According to HSE06 hybrid DFT, BAl2P2As (P3m1) (remark: doubtful) has an effective mass of electrons of 0.31 mₑ.
At the DFT-LDA level, Sn$_{2}$SeO$_{5}$ (P$\bar{4}$2$_{1}$c, no. 114) shows an effective mass of electrons of 1.47 mₑ.
At the mBEEF level, pyrite-type SiN$_{2}$ (+2.4% uniaxial strain along [001]) shows an effective mass of electrons of 0.62 mₑ.
At the TPSS level, LaTlSeTe (R3m, no. 160) shows an effective mass of electrons of 1.01 mₑ.
At the HSE06 hybrid DFT level, RbIBr$_{2}$ (R$\bar{3}$m, no. 166) (+2.4% uniaxial strain along [0001], other dimensions held) shows an effective mass of electrons of 0.73 mₑ.
According to r2SCAN meta-GGA, CaC4O4 (I41/amd) (+1.6% uniaxial strain along [100], other dimensions held) has an effective mass of electrons of 2.13 mₑ.
At the r2SCAN meta-GGA level, ScY$_{2}$GaN$_{4}$ (Cmmm, no. 65) (on the lattice of ScIn2GaN4) shows an effective mass of electrons of 0.27 mₑ.
According to DFT (PBEsol), SnTiO$_{3}$ (Amm2, no. 38) has an effective mass of electrons of 0.96 mₑ.
At the DFT-LDA level, C8H12S4 (P-1) (at 4.5 GPa) shows an effective mass of electrons of 1.63 mₑ.
At the r2SCAN meta-GGA level, scheelite-type SrMoO$_{4}$ (I4$_{1}$/a, no. 88) (at 4 GPa) shows an effective mass of electrons of 2.65 mₑ.
According to DFT (PBEsol), MgCdZn$_{3}$Se$_{5}$ (Imm2, no. 44) has an effective mass of electrons of 0.10 mₑ.
At the r2SCAN meta-GGA level, YNbIr$_{2}$Sb$_{2}$ (Pmn2$_{1}$, no. 31) shows an effective mass of electrons of 0.69 mₑ.
According to TASK, BSb (P4$_{2}$/mnm, no. 136) has an effective mass of electrons of 0.35 mₑ.
At the r²SCAN+rVV10 level, C$_{20}$H$_{16}$Br$_{2}$ (P$\bar{1}$, no. 2) (+0.8% biaxial strain in the (001) plane) (remark: doubtful) shows an effective mass of electrons of 1.56 mₑ.
According to TASK, C$_{4}$H$_{8}$N$_{10}$O$_{8}$ (P$\bar{1}$, no. 2) (at 1.5 GPa) (remark: doubtful) has an effective mass of electrons of 4.80 mₑ.
According to MS-PBEl, Li$_{6}$MoO$_{6}$ (R$\bar{3}$, no. 148) has an effective mass of electrons of 2.33 mₑ.
According to WC, InAl$_{3}$SbAs$_{3}$ (P3m1, no. 156) has an effective mass of electrons of 0.07 mₑ.
At the DFT (PBEsol) level, CdAuF5 (P-1) (-1.5% biaxial strain in the (001) plane) shows an effective mass of electrons of 3.41 mₑ.
According to GLLB-SC, In$_{2}$Ga$_{4}$TeS$_{3}$Se$_{2}$ (Cm, no. 8) has an effective mass of electrons of 0.30 mₑ.
At the r²SCAN+D3(BJ) level, C$_{5}$H$_{6}$N$_{2}$S$_{5}$ (P$\bar{1}$, no. 2) shows an effective mass of electrons of 1.27 mₑ.
According to SCAN, Ti$_{3}$Si$_{5}$C$_{8}$ (P3m1, no. 156) (remark: doubtful: the smearing may have much effect on the result) has an effective mass of electrons of 1.19 mₑ.
According to HSE06 hybrid DFT, hexagonal LiO (+0.75% uniaxial strain along [1-100]) has an effective mass of electrons of 0.84 mₑ.
According to r2SCAN meta-GGA, AlGa$_{4}$NP$_{4}$ (P1, no. 1) (-1.6% biaxial strain in the (001) plane) has an effective mass of electrons of 0.35 mₑ.
According to BLYP, RbHgTlCl$_{6}$ (P312, no. 149) (on the lattice of CsHgTlCl6) has an effective mass of electrons of 0.80 mₑ.
At the r²SCAN+rVV10 level, CS2 (P42/mnm) (at 1.5 GPa) shows an effective mass of electrons of 0.90 mₑ.
At the DFT (PBEsol) level, Ba$_{2}$Ag$_{2}$Te$_{2}$Se (C2/m, no. 12) shows an effective mass of electrons of 0.46 mₑ.
According to r2SCAN meta-GGA, Y4Hf3Zr3O18 (Cm) (at 2.5 GPa) (remark: doubtful) has an effective mass of electrons of 0.96 mₑ.
At the rev-vdW-DF2 level, HgBr (I4/mmm, no. 139) (on the lattice of HgCl) shows an effective mass of electrons of 0.25 mₑ.
At the rVV10 level, CH$_{7}$F$_{5}$N$_{6}$O$_{2}$S (P$\bar{1}$, no. 2) (at 1 GPa) shows an effective mass of electrons of 3.25 mₑ.
At the DFT (PBEsol) level, HgZn$_{3}$Se$_{4}$ (I$\bar{4}$2m, no. 121) shows an effective mass of electrons of 0.05 mₑ.
At the r2SCAN meta-GGA level, Ti2NbVO8F2 (Cm) (on the lattice of Zr2NbVO8F2) (remark: doubtful) shows an effective mass of electrons of 2.14 mₑ.
According to MS-B86bl, MgGa2Se4 (P-42m) (on the lattice of MgIn2Se4) has an effective mass of electrons of 0.17 mₑ.